tetragonal Na5In2Ga3O10 (space group I-4, tetragonal) by HSE06 -> calculated band gap with spin-orbit coupling 3.71 eV
Zn2AlSiPSe4 (space group C222) by r²SCAN -> shear modulus 33 GPa, Young's modulus 83 GPa
(100)-oriented orthorhombic Ca3Sn2O7 surface (space group Cmc21, orthorhombic) by r²SCAN -> ionization energy 4.90 eV
monoclinic TlLa11Mo12N36 (space group C2, monoclinic) by HSEsol -> magnetic moment 0.00 μB per atom
tetragonal Ni17CuSn4TeSe3 (space group P4mm, tetragonal) by r²SCAN -> calculated band gap 0.00 eV
(0001)-oriented trigonal Cu5O3 surface (space group P-3m1, trigonal) by r²SCAN -> work function 5.23 eV
(013)-oriented orthorhombic HgCdNb2O7 surface (space group Ima2, orthorhombic) by r²SCAN -> surface energy 1.03 J/m²
Sc6Pd16Al7 (space group Fm-3m) by r²SCAN -> magnetic moment 0.00 μB per atom
orthorhombic CuZn2GaTe4 (space group P2221, orthorhombic) by r²SCAN -> formation energy -0.45 eV per atom
(101)-oriented tetragonal Cs2CuPdCl5 surface (space group P4/mmm, tetragonal), alternative termination by r²SCAN (remark: perhaps lowered by a distortion) -> surface energy 0.28 J/m²
(104)-oriented tetragonal Fe3CoAl4 surface (space group P4/mmm, tetragonal) by RPBE -> adsorption energy of H by RPBE -0.58 eV, adsorption energy of N by RPBE -0.85 eV, adsorption energy of H less that of N by RPBE 0.27 eV
rhombohedral Sr3Ag2S4 (space group R-3m, rhombohedral) by DD-r2SCANH with spin-orbit coupling -> excess of the least direct gap over the band gap by DD-r2SCANH 0.00 eV
Ti4Sb3Te (space group P63/mmc) by r²SCAN -> formation energy -0.61 eV per atom
trigonal Sc6Rh8Pb3 (space group P3m1, trigonal) by r²SCAN -> density 9.47 g/cm³, energy above competing phases -4 meV/atom, cohesive energy 5.31 eV/atom, states at Fermi level 0.21 per eV per atom
HfNbO4 (space group P21/c), (21-1) surface by r²SCAN (remark: on (21−1), with the saddle 0.91 eV below the gas) -> barrier to splitting gaseous NH3 in r2SCAN 0.00 eV
rhombohedral Sr4Ga6O12(O2) (space group R3, rhombohedral) by HSE06 -> volume 16.9 Å³ per atom
(210)-oriented orthorhombic Tm2BeO4 surface (space group Pnma, orthorhombic) by r²SCAN (remark: 4f levels left out) -> ionization energy 5.90 eV
tetragonal RbMo26Bi4 (space group P4/mmm, tetragonal) by r²SCAN -> volume 18.8 Å³ per atom
rhombohedral Hf4Ir2Pd2Sn2SbAs (space group R3m, rhombohedral) by r²SCAN -> density 11.79 g/cm³, energy above competing phases 31 meV/atom, cohesive energy 5.87 eV/atom
triclinic (N2O)(SO2F2)3 (space group P1, triclinic) by HSE06 -> calculated least direct gap 7.15 eV
monoclinic BiCu2O3 (space group P21/m, monoclinic) by r2SCAN+U+rVV10 -> bulk modulus 65 GPa
tetragonal Rb2HgSe2 (space group I4/mmm, tetragonal) by r2SCAN+rVV10 -> density 4.30 g/cm³, energy above competing phases 30 meV/atom, cohesive energy 2.53 eV/atom
monoclinic Cd3I5 (space group C2/m, monoclinic) by r2SCAN+rVV10 -> volume 36.9 Å³ per atom
CrVO4-type titanium orthosilicate by r²SCAN -> magnetic moment 0.00 μB per atom
(11-22)-oriented hexagonal Zr5Si3C surface (space group P63/mcm, hexagonal) by r²SCAN -> surface energy 1.94 J/m²
SnICl (space group Pca21), (120) surface by r2SCAN+rVV10 -> surface energy 0.17 J/m²
Sc3RuBr4 (space group I4/m) by a learned potential, on a structure that the potential relaxed and DFT didn't -> volume by a learned potential, on a structure that it relaxed and DFT didn't 28.15 Å³ per atom, formation energy by a learned potential, on a structure that it relaxed and DFT didn't -1.427 eV per atom, energy above rivals by a learned potential, on a structure that it relaxed and DFT didn't 59 meV per atom
(103)-oriented tetragonal Ba4SiTe2 surface (space group I-42d, tetragonal) by r²SCAN (remark: may be polar) -> surface energy 0.48 J/m²
Al2ZrTe4 (space group R3m) by rev-vdW-DF2 -> density 5.20 g/cm³, energy above competing phases 74 meV/atom, states at Fermi level 0.10 per eV per atom
LiLa2CuO2Te2 (space group P-4m2), Ca on La's site by a hydrogen-like model (on r2SCAN's band mass) (remark: a hydrogen-like estimate) -> defect's acceptor level, above the valence-band top 0.04 eV, defect's deepest level, from the nearer band edge 0.04 eV
Sc3O4 (space group Cmcm), (130) surface by r²SCAN -> work function 2.36 eV
orthorhombic potassium disilicate (space group Pccn, orthorhombic) by r²SCAN -> bulk modulus 41 GPa